Calculated properties

Compound	System	Theory	Remark	Bond length O-Ti [Å]	Shortest hydrogen-bond length from H to its acceptor (accepted from O) [Å]	Hydrogen-bond length from H to its acceptor (accepted from N) [Å]
hydroxylated anatase TiO2(001), with 4.7 terminal OH per nm²	surface O atom (bonded to Ti; accepting an H bond from N, accepting 2 H bonds from O; 0.2 Å below the adsorbate-free surface's top heavy atom) beside reacted trimethyl(pyrrolidino)silane (turned into C7H18NSi (with H from the slab, with no bond to the surface)), coverage 0.78 per nm²	r2SCAN+rVV10	the real surface's full reconstruction is left out; other products may be lower	1.72	1.53	1.60